compound & symmetry & case & method & result \\
\hline
Ag3NO3Se & #161 & - & HSE06 hybrid DFT & calculated largest Eg near the Fermi energy 1.855 eV; calculated E_LUMO − E_HOMO 1.855 eV \\
Cd4Zn2STe5 & #8 & point defect P_Te (site 1 of 5), 1 in 15 & r²SCAN+rVV10 & calculated largest Eg near the Fermi energy 1.081 eV; calculated E_LUMO − E_HOMO 0.000 eV \\
lithium niobate-type ZnGeO3 & - & point defect Ga_Zn, 1 in 8 & HSE06 hybrid DFT & calculated largest Eg near the Fermi energy 3.178 eV; calculated E_LUMO − E_HOMO 0.000 eV \\
Ga8TeSe5S2 & #1 & point defect Ge_Ga (site 6 of 8), 1 in 16 & HSE06+D3(BJ) & calculated largest Eg near the Fermi energy 0.357 eV; calculated E_LUMO − E_HOMO 0.000 eV \\
In3AlPAs3 & #25 & point defect Ga_Al, 1 in 4 & HSE06 hybrid DFT & calculated largest Eg near the Fermi energy 0.943 eV; calculated E_LUMO − E_HOMO 0.943 eV \\
Y3Ag3SnSe8 & #166 & - & HSE06 hybrid DFT & calculated largest Eg near the Fermi energy 0.698 eV; calculated E_LUMO − E_HOMO 0.478 eV \\
Na3Ca3AlSb4 & P63mc & Lu substituting for Ca, 1 in 12 & r²SCAN+D3(BJ)-ATM & calculated largest Eg near the Fermi energy 0.475 eV; calculated E_LUMO − E_HOMO 0.000 eV \\
Ag3CuF8 & #166 & point defect Cd_Cu, 1 in 4 & HISS & calculated largest Eg near the Fermi energy 0.855 eV; total magnetic moment per cell 9 μ_B; maximum spin magnetic moment on a single atom 0.817 μ_B \\